1. the aqueous conversion of [Fe(C2H7O7P2)(H2O)4]²⁺ (octahedral, sextet, ligand bound by 2 phosphoryl O, protonated at alcohol O and phosphoryl O ×3) to [Fe(C2H7O7P2)(H2O)5]²⁺ (octahedral, sextet, ligand bound by 1 phosphoryl O, protonated at alcohol O and phosphoryl O ×3), balanced by liquid water; ligand, in any protonation state: 1-hydroxyethane-1,1-diphosphonate: ωB97M-V/SMD//B3LYP-D4 with 12 explicit outer waters and a learned potential's vibrations (remark: not checked against measurements; unsure by about 10 kJ/mol) standard free energy change ΔG° at 25 °C 34.0 kJ mol⁻¹
2. aqueous conversion of [Cd(C6H5N3)(H2O)5]²⁺ (octahedral, singlet, ligand bound by 1 ring N, protonated at ring N) to [Cd(C6H5N3)(H2O)6]²⁺ (pentagonal bipyramidal, singlet, ligand bound by 1 ring N, protonated at ring N), balanced by liquid water; ligand, in any protonation state: benzotriazole: PBE0-D3(BJ)/SMD//B3LYP-D4 with no outer waters (remark: not checked against measurements) standard free energy change ΔG° at 25 °C 18.7 kJ mol⁻¹
3. aqueous conversion of [Y(OH)4(H2O)2]⁻ (octahedral, singlet) to [Y(OH)4(H2O)3]⁻ (capped trigonal prismatic, singlet), balanced with H2O(l): ωB97M-V/SMD//B3LYP-D4 with 12 explicit outer waters and a learned potential's vibrations (remark: not checked against measurements; unsure by about 10 kJ/mol) standard free energy change ΔG° at 25 °C 6.0 kJ mol⁻¹
4. the aqueous conversion of [Ag(H2O)5]⁺ (trigonal bipyramidal, singlet) to [Ag(H2O)3]⁺ (trigonal planar, singlet), balanced by liquid water: r²SCAN-D4/SMD//B3LYP-D4 with no outer waters (remark: not checked against measurements; a structure keeps a stray imaginary mode) standard free energy change ΔG° at 25 °C 1.0 kJ mol⁻¹
5. aqueous conversion of [CdF2(OH)(H2O)]⁻ (distorted tetrahedral, singlet) to [CdF2(OH)]⁻ (trigonal planar, singlet), balanced with H2O(l): PBE0-D3(BJ)/SMD//B3LYP-D4 with no outer waters (remark: not checked against measurements) standard free energy change ΔG° at 25 °C 6.5 kJ mol⁻¹
6. aqueous conversion of [Ni(C3H5O3)(H2O)4]⁺ (octahedral, triplet, ligand bound by 1 alcohol OH and 1 carboxyl O, protonated at coordinated alcohol O) to [Ni(C3H5O3)(H2O)5]⁺ (octahedral, triplet, ligand bound by 1 carboxyl O, protonated at alcohol O), balanced by liquid water; ligand, in any protonation state: L-lactate: r²SCAN-D4/SMD//B3LYP-D4 with no outer waters (remark: not checked against measurements) standard free energy change ΔG° at 25 °C 4.0 kJ mol⁻¹
7. the aqueous conversion of [Zn(C2O4)2(H2O)]²⁻ (trigonal bipyramidal, singlet, ligand bound by 4 carboxyl O) to [Zn(C2O4)2(H2O)2]²⁻ (octahedral, singlet, ligand bound by 4 carboxyl O), balanced by liquid water; ligand, in any protonation state: oxalate: ωB97M-V/SMD//B3LYP-D4 with 12 explicit outer waters and a learned potential's vibrations (remark: not checked against measurements; unsure by about 10 kJ/mol) standard free energy change ΔG° at 25 °C 0.0 kJ mol⁻¹
8. aqueous conversion of [Fe(CN)3(H2O)3]⁻ (octahedral, quintet, ligand bound by 3 C) to [Fe(CN)3(H2O)3]⁻ (octahedral, singlet, ligand bound by 3 C), ligand, in any protonation state: cyanide: LC-ωPBE-D3(BJ)/SMD//B3LYP-D4 with no outer waters (remark: not checked against measurements; a species may have a lower form) standard free energy change ΔG° at 25 °C 3.1 kJ mol⁻¹
9. aqueous conversion of [ZrCl(H2O)7]³⁺ (dodecahedral, singlet) to [ZrCl(H2O)8]³⁺ (tricapped trigonal prismatic, singlet), balanced with H2O(l): r²SCAN-D4/SMD//B3LYP-D4 with no outer waters (remark: not checked against measurements) standard free energy change ΔG° at 25 °C 20.9 kJ mol⁻¹
10. the aqueous conversion of [RuO2F3(H2O)]⁻ (distorted octahedral, triplet) to [RuO2F3]⁻ (trigonal bipyramidal, singlet), balanced by liquid water: ωB97M-V/SMD//B3LYP-D4 with no outer waters (remark: not checked against measurements) standard free energy change ΔG° at 25 °C 6.6 kJ mol⁻¹
11. aqueous conversion of [In(C2H7NO)(H2O)4]³⁺ (octahedral, singlet, ligand bound by 1 alcohol OH and 1 amine N, protonated at coordinated alcohol O) to [In(C2H8NO)(OH)(H2O)4]³⁺ (octahedral, singlet, ligand bound by 1 alcohol OH, protonated at amine N and coordinated alcohol O), balanced by liquid water; ligand, in any protonation state: ethanolamine: ωB97M-V/SMD//B3LYP-D4 with 12 explicit outer waters and a learned potential's vibrations (remark: not checked against measurements; unsure by about 10 kJ/mol; a structure keeps a stray imaginary mode) standard free energy change ΔG° at 25 °C 7.0 kJ mol⁻¹
12. aqueous conversion of [Co(HPO4)(H2O)5] (octahedral, quartet, ligand bound by 1 phosphoryl O, protonated at phosphoryl O) to [Co(HPO4)(H2O)4] (octahedral, quartet, ligand bound by 2 phosphoryl O, protonated at phosphoryl O), balanced by liquid water; ligand, in any protonation state: phosphate: PBE0-D3(BJ)/SMD//B3LYP-D4 with no outer waters (remark: not checked against measurements; a structure keeps a stray imaginary mode) standard free energy change ΔG° at 25 °C 12.3 kJ mol⁻¹
13. aqueous conversion of [Zn(C2H7NO)(H2O)4]²⁺ (octahedral, singlet, ligand bound by 1 alcohol OH and 1 amine N, protonated at coordinated alcohol O) to [Zn(C2H7NO)(H2O)5]²⁺ (octahedral, singlet, ligand bound by 1 amine N, protonated at alcohol O), balanced by liquid water; ligand, in any protonation state: ethanolamine: r²SCAN-D4/SMD//B3LYP-D4 with no outer waters (remark: not checked against measurements) standard free energy change ΔG° at 25 °C 16.6 kJ mol⁻¹
14. aqueous conversion of [Hf(HPO4)(OH)4(H2O)]²⁻ (octahedral, singlet, ligand bound by 1 phosphoryl O, protonated at phosphoryl O) to [Hf(H2PO4)(OH)5]²⁻ (octahedral, singlet, ligand bound by 1 phosphoryl O, protonated at phosphoryl O ×2), balanced by liquid water; ligand, in any protonation state: phosphate: PBE0-D3(BJ)/SMD//B3LYP-D4 with no outer waters (remark: not checked against measurements) standard free energy change ΔG° at 25 °C 8.8 kJ mol⁻¹
15. aqueous conversion of [Ce(HO2)2(H2O)5]²⁺ (distorted tricapped trigonal prismatic, singlet, ligand bound by 2 O and 2 OH, protonated at coordinated O ×2) to [Ce(HO2)2(H2O)6]²⁺ (bicapped square antiprismatic, singlet, ligand bound by 2 O and 2 OH, protonated at coordinated O ×2), balanced by liquid water; ligand, in any protonation state: peroxide: r²SCAN-D4/SMD//B3LYP-D4 with no outer waters (remark: not checked against measurements) standard free energy change ΔG° at 25 °C -0.8 kJ mol⁻¹
16. the aqueous conversion of [Ni(C5H7NO4)(H2O)3] (octahedral, triplet, ligand bound by 1 amine N and 2 carboxyl O) to [Ni(C5H7NO4)(H2O)4] (octahedral, triplet, ligand bound by 1 amine N and 1 carboxyl O), balanced by liquid water; ligand, in any protonation state: L-glutamate: ωB97M-V/SMD//B3LYP-D4 with no outer waters (remark: not checked against measurements) standard free energy change ΔG° at 25 °C 29.6 kJ mol⁻¹
17. aqueous conversion of [Ge(C3H2O4)2(H2O)2] (octahedral, singlet, ligand bound by 4 carboxyl O) to [Ge(C3H3O4)2(OH)2(H2O)] (trigonal bipyramidal, singlet, ligand bound by 2 carboxyl O, protonated at carboxyl O ×2), balanced by liquid water; ligand, in any protonation state: malonate: PBE0-D3(BJ)/SMD//B3LYP-D4 with no outer waters (remark: not checked against measurements) standard free energy change ΔG° at 25 °C 17.5 kJ mol⁻¹
18. aqueous conversion of [Cd(OH)2(H2O)3] (distorted square pyramidal, singlet) to [Cd(OH)2(H2O)2] (seesaw, singlet), balanced with H2O(l): PBE0-D3(BJ)/SMD//B3LYP-D4 with no outer waters (remark: not checked against measurements) standard free energy change ΔG° at 25 °C -5.8 kJ mol⁻¹
19. aqueous conversion of [Zn(C2H8N2)2(H2O)2]²⁺ (octahedral, singlet, ligand bound by 4 amine N) to [Zn(C2H8N2)2]²⁺ (tetrahedral, singlet, ligand bound by 4 amine N), balanced by liquid water; ligand, in any protonation state: ethylenediamine: r²SCAN-D4/SMD//B3LYP-D4 with no outer waters (remark: not checked against measurements) standard free energy change ΔG° at 25 °C -6.5 kJ mol⁻¹
20. aqueous conversion of [SbF2(OH)(H2O)2] (distorted square pyramidal, singlet) to [SbF2(OH)(H2O)] (seesaw, singlet), balanced with H2O(l): ωB97M-V/SMD//B3LYP-D4 with no outer waters (remark: not checked against measurements) standard free energy change ΔG° at 25 °C -10.6 kJ mol⁻¹
21. the aqueous conversion of [Pb(C6H4O2)(H2O)2] (distorted seesaw, singlet, ligand bound by 2 phenolic O) to [Pb(C6H4O2)] (bent, singlet, ligand bound by 2 phenolic O), balanced by liquid water; ligand, in any protonation state: catecholate: r²SCAN-D4/SMD//B3LYP-D4 with no outer waters (remark: not checked against measurements) standard free energy change ΔG° at 25 °C 4.7 kJ mol⁻¹
22. aqueous conversion of [Sn(OH)(H2O)3]⁺ (distorted seesaw, singlet) to [Sn(OH)(H2O)2]⁺ (trigonal pyramidal, singlet), balanced with H2O(l): r²SCAN-D4/SMD//B3LYP-D4 with no outer waters (remark: not checked against measurements) standard free energy change ΔG° at 25 °C 3.2 kJ mol⁻¹
23. aqueous conversion of [Ge(C2H2O3)(OH)2(H2O)] (trigonal bipyramidal, singlet, ligand bound by 1 alcohol O and 1 carboxyl O) to [Ge(C2H3O3)(OH)3] (trigonal bipyramidal, singlet, ligand bound by 1 alcohol O and 1 carboxyl O, protonated at carboxyl O), balanced by liquid water; ligand, in any protonation state: glycolate: ωB97M-V/SMD//B3LYP-D4 with 12 explicit outer waters and a learned potential's vibrations (remark: not checked against measurements; unsure by about 10 kJ/mol) standard free energy change ΔG° at 25 °C 23.0 kJ mol⁻¹
24. aqueous conversion of [LaF(OH)(H2O)6]⁺ (distorted dodecahedral, singlet) to [LaF(OH)(H2O)2]⁺ (tetrahedral, singlet), balanced with H2O(l): ωB97M-V/SMD//B3LYP-D4 with no outer waters (remark: not checked against measurements) standard free energy change ΔG° at 25 °C -4.9 kJ mol⁻¹